Computed values

r²SCAN ΔSCF on r²SCAN+rVV10 geometries predicts that a surface Ti atom (bonded to 5 O, and to N of the adsorbate; 1.6 Å below the adsorbate-free surface's top heavy atom) beside intact adsorbed NH3 on hydroxylated anatase TiO2(001) slab with 4.7 terminally bound OH per nm² of surface (coverage 0.78 per nm²) (remark: the real surface's full reconstruction is left out; at best metastable, as a reacted form is lower; less sure for a transition metal in a compound) has an EB(Ti 2p3/2) − EB(substrate Ti 2p3/2) of -0.06 eV, an initial-state term of ΔEB(Ti 2p3/2) relative to the substrate line of -0.24 eV and a Ti 2p3/2 XPS shift due to final-state effects, measured from the substrate's own peak of 0.18 eV.